At the MS2 level, fluorite-type silicon(IV) oxide [Fm-3m] (remark: doubtful: it includes the strain energy of another functional's geometry) shows an energy relative to the P1 phase of 1199 meV per atom.